Calculated properties

[PBEsol ΔSCF on r2SCAN geometries] periclase (magnesium oxide), Ag(Mg) center, charge -1, atom: Mg with 6 O at 1.95 to 2.12 Å, 4.3 Å from the defect (remark: such values missed their lab check, which had only other elements; the frozen core may make Mg's shifts 10 to 20% too large): core-level Mg 2p binding-energy shift (relative to the perfect crystal) = -0.65 eV